First-principles data

Task: estimate the r2SCAN meta-GGA result for Th6CoTl2 (P-62m).
Answer: lightness (L*) 87, CIELAB a* (+ red, − green) -1, colour coordinate b* 3 and CIELAB chroma C* 3

Q: What does r2SCAN meta-GGA give for Mg₃HfZr (#186)?
A: The lightness (L*) is 84, the CIELAB a* (+ red, − green) is 0.00, the colour coordinate b* is 3 and the CIELAB chroma C* is 3.

Q: What does r²SCAN+rVV10 give for CaY₅Sb₆ (#12)?
A: The lightness (L*) is 63, the CIELAB a* (+ red, − green) is 3, the colour coordinate b* is -2 and the CIELAB chroma C* is 3.

Task: estimate the r²SCAN+rVV10 result for platinum sesquisulfide (Pt₂S₃) (#166).
Answer: lightness (L*) 76, CIELAB a* (+ red, − green) -2, colour coordinate b* 0.00 and CIELAB chroma C* 2

Task: estimate the r2SCAN meta-GGA result for Mg2Pd21P6 (Fm-3m).
Answer: lightness (L*) 80, CIELAB a* (+ red, − green) -3, colour coordinate b* 12 and CIELAB chroma C* 12

Task: estimate the r2SCAN meta-GGA result for Ni₇Sn₂GeAs₂ (#139).
Answer: lightness (L*) 84, CIELAB a* (+ red, − green) -2, colour coordinate b* 7 and CIELAB chroma C* 8

Task: estimate the r2SCAN meta-GGA result for RhIr₂Cu (#12).
Answer: lightness (L*) 89, CIELAB a* (+ red, − green) 0.00, colour coordinate b* 3 and CIELAB chroma C* 3

Task: estimate the r2SCAN meta-GGA result for Co₃Ni₂ (#166).
Answer: lightness (L*) 84, CIELAB a* (+ red, − green) 3, colour coordinate b* 1 and CIELAB chroma C* 4

Task: estimate the r2SCAN meta-GGA result for MnCu₇ (#225).
Answer: lightness (L*) 84, CIELAB a* (+ red, − green) -2, colour coordinate b* 4 and CIELAB chroma C* 4

Task: estimate the r2SCAN meta-GGA result for Y2ScInN (P4/mmm).
Answer: lightness (L*) 77, CIELAB a* (+ red, − green) 5, colour coordinate b* 3 and CIELAB chroma C* 6

Q: What does r2SCAN meta-GGA give for YPd₂Bi (#59)?
A: The lightness (L*) is 76, the CIELAB a* (+ red, − green) is 4, the colour coordinate b* is 10 and the CIELAB chroma C* is 11.

Q: What does r2SCAN meta-GGA give for La₂Rh₄CuSb₃ (#115)?
A: The lightness (L*) is 75, the CIELAB a* (+ red, − green) is 0.00, the colour coordinate b* is 1 and the CIELAB chroma C* is 1.

Q: What does r2SCAN meta-GGA give for Ta₂SiC (#194)?
A: The lightness (L*) is 82, the CIELAB a* (+ red, − green) is -2, the colour coordinate b* is 12 and the CIELAB chroma C* is 12.

Q: What does r2SCAN meta-GGA give for DyNiAl2 (Cmcm)?
A: The lightness (L*) is 78, the CIELAB a* (+ red, − green) is -1, the colour coordinate b* is 2 and the CIELAB chroma C* is 3.

Task: estimate the r2SCAN meta-GGA result for Mg₂In₆Sn (#12).
Answer: lightness (L*) 94, CIELAB a* (+ red, − green) 0.00, colour coordinate b* 0.00 and CIELAB chroma C* 0.00

Q: What does r2SCAN meta-GGA give for Cu₆ZnSi (#187)?
A: The lightness (L*) is 83, the CIELAB a* (+ red, − green) is 2, the colour coordinate b* is 11 and the CIELAB chroma C* is 11.

Q: What does r2SCAN meta-GGA give for CaUP₂ (#166)?
A: The lightness (L*) is 65, the CIELAB a* (+ red, − green) is 5, the colour coordinate b* is -3 and the CIELAB chroma C* is 6.

Task: estimate the r2SCAN meta-GGA result for CaMgIr₂Ga₂ (#164).
Answer: lightness (L*) 80, CIELAB a* (+ red, − green) 1, colour coordinate b* 4 and CIELAB chroma C* 4

Task: estimate the r2SCAN meta-GGA result for SrMgAg₂Ga (#44).
Answer: lightness (L*) 88, CIELAB a* (+ red, − green) -1, colour coordinate b* 7 and CIELAB chroma C* 7

Task: estimate the r2SCAN meta-GGA result for Ba₂Ag₃In₄Ge (#115).
Answer: lightness (L*) 79, CIELAB a* (+ red, − green) 3, colour coordinate b* 5 and CIELAB chroma C* 6

Task: estimate the r2SCAN meta-GGA result for Zr₅TaN₆ (#12).
Answer: lightness (L*) 97, CIELAB a* (+ red, − green) -1, colour coordinate b* 7 and CIELAB chroma C* 7

Q: What does r2SCAN meta-GGA give for BaPtAl₄Ge₂ (#166)?
A: The lightness (L*) is 74, the CIELAB a* (+ red, − green) is 0.00, the colour coordinate b* is 4 and the CIELAB chroma C* is 4.

Q: What does r²SCAN+rVV10 give for BaCaCuAl (#160)?
A: The lightness (L*) is 86, the CIELAB a* (+ red, − green) is -3, the colour coordinate b* is 9 and the CIELAB chroma C* is 9.

Task: estimate the r²SCAN+rVV10 result for Ba₄CaLa₃Te₈ (#166).
Answer: lightness (L*) 44, CIELAB a* (+ red, − green) 0.00, colour coordinate b* -17 and CIELAB chroma C* 17

Task: estimate the r2SCAN meta-GGA result for Ca₄Zn₂In (#166).
Answer: lightness (L*) 81, CIELAB a* (+ red, − green) 0.00, colour coordinate b* 7 and CIELAB chroma C* 7

Task: estimate the r2SCAN meta-GGA result for LaCoP (P63/mmc).
Answer: lightness (L*) 70, CIELAB a* (+ red, − green) 3, colour coordinate b* 4 and CIELAB chroma C* 5

Q: What does r2SCAN meta-GGA give for MgAg₆Zn₆ (#71)?
A: The lightness (L*) is 91, the CIELAB a* (+ red, − green) is 0.00, the colour coordinate b* is 2 and the CIELAB chroma C* is 2.

Q: What does r²SCAN+rVV10 give for Ta₂RhSe₆ (#12)?
A: The lightness (L*) is 66, the CIELAB a* (+ red, − green) is 2, the colour coordinate b* is -1 and the CIELAB chroma C* is 2.

Task: estimate the r2SCAN meta-GGA result for Y₂AuZn₂ (#12).
Answer: lightness (L*) 79, CIELAB a* (+ red, − green) 0.00, colour coordinate b* 11 and CIELAB chroma C* 11

Task: estimate the r2SCAN meta-GGA result for SrLaGa3 (Cmcm).
Answer: lightness (L*) 75, CIELAB a* (+ red, − green) 1, colour coordinate b* 2 and CIELAB chroma C* 2

Task: estimate the r2SCAN meta-GGA result for Y3GaAl2 (P-3m1).
Answer: lightness (L*) 83, CIELAB a* (+ red, − green) 0.00, colour coordinate b* 0.00 and CIELAB chroma C* 0.00

Task: estimate the r2SCAN meta-GGA result for Dy₄CoCd (#216).
Answer: lightness (L*) 79, CIELAB a* (+ red, − green) -1, colour coordinate b* -5 and CIELAB chroma C* 5